Calculated properties

r2SCAN predicts that Sn2IrO6 in Cmmm (remark: the magnetic order is undecided) has a largest site-resolved magnetic moment of 0.35 Bohr magnetons, a magnetisation μ0M of 0.03 T, an abs(P(EF)) of 28 % and an energy by which FM order is favored over the best competing order of 0.0 meV per magnetic atom.
r2SCAN predicts that Cu4As7TeO24 in C2 (remark: the magnetic order is undecided) has a largest site-resolved magnetic moment of 0.61 Bohr magnetons.